Computed values

O vacancy decorated with 2 H atoms in the interfacial region of orthorhombic Hf0.5Zr0.5O2(100) on amorphous SiO2, 5.9 Å beyond interface 1, inside orthorhombic Hf0.5Zr0.5O2
functional: TASK
remark: one site in one model; a metastable level in HSE06; the same calculation in HSE06 missed its lab check
defect charge transition energy (+2/+1) above the valence band edge of orthorhombic Hf0.5Zr0.5O2: 4.24 eV
defect charge transition energy (+1/0) above the valence band edge of orthorhombic Hf0.5Zr0.5O2: 1.49 eV